compound & space group & case & functional & remark & substitutional energy [eV] \\
\hline
Ba$_2$ZrTiO$_6$ & Fm$\bar{3}$m & $\mathrm{Nb_{Zr}}$ center, 1 in 4 & DFT-HSE06 & doubtful: it includes the strain energy of another functional's geometry & 2.69 \\